Calculated properties

wurtzite GaN (P63mc), arsenic-beryllium pair (As(N)–Be(Ga)); HSE06 hybrid DFT (remark: As_N–Be_Ga(+4) can rearrange into a lower defect; As_N–Be_Ga(+4) has rearranged away from the named sites; As_N–Be_Ga(+4) may not be converged; As_N–Be_Ga can rearrange into a lower defect); E(+4/+2) - E_VBM 0.24 eV; E_CBM - E(+4/+2) 2.96 eV
CuGaxB1−xSe2 (x = 0.375) (I-42d), random-alloy phase; r2SCAN meta-GGA; formation enthalpy -0.31 eV/atom
BeS (R3m), interstitial Be; r2SCAN with HSE06 band edges (remark: further charges may be stable); number of unpaired spins in charge state +2 0.00; number of unpaired spins in charge state +1 1; number of unpaired spins in charge state 0 0.00
corundum-type V2O3(01-12) surface, top layer O, then V; r2SCAN meta-GGA; perpendicular relaxation of the outermost oxygen atoms away from the slab's central plane -0.06 Å
Y2Te3 (R-3m), samarium dopant on an yttrium site, in the growth that favours it most; r2SCAN+rVV10 with HSE06 band edges; midgap formation energy 0.45 eV
bixbyite In2O3, fluorine-vacancy pair (F(O)–V(O)); HSE06 hybrid DFT (remark: shallow levels aren't counted); most positive stable net charge 3 e; minimum stable defect charge q 1 e
SrLaMgTaO6 (Pc), yttrium dopant on a strontium site, in the growth that favours it most; r2SCAN with HSE06 band edges (remark: further charges may be stable); midgap formation energy -0.92 eV
TiS3(10-1) surface (P21/m), top layer S, then 2 S, from the bulk band edges; HSE06 hybrid DFT; electron affinity (EA) 4.62 eV